First-principles data

r2SCAN run on Rh [#225], (111) cleavage through a layer of substitutional Ca on Rh sites, 4.0 Ca per nm² or 1 per 4 primitive cells of the plane, neutral cell, cut between atomic planes 2.19 Å apart, with Ca in the crystal before cleaving (remark: r2SCAN probably overstates the clean faces' magnetism) finished: Bader charge of Ca = 1.19 e, shortest Ca-Rh distance = 2.687 Å, expansion normal to the sheet = 0.18 Å
r2SCAN run on Ta [#229], vacancy-mediated Ca diffusion, on Ta's site, paired with a vacancy of Ta finished: Bader charge of Ca (in the lowest state) = 1.10 e, magnetic moment of Ca (in the lowest state) = 0 μB, relaxation volume (in the lowest state) = 0.0 Å³, shortest Ca-Ta distance (in the lowest state) = 2.90 Å